Computed values

Formula, Space group, Case, Functional, Remark, ΔE_f [eV]
Sn3IrCa3, #2, "neutral nitrogen in an interstitial position, 28-atom cell, from the pure elements", PET-OMat-S (machine-learned potential), -, 0.2
InLaPo2, #38, "neutral indium-on-lanthanum antisite, 24-atom cell, from the pure elements", r²SCAN+D3(BJ)+SOC, doubtful: it includes the strain energy of another functional's geometry, 3.8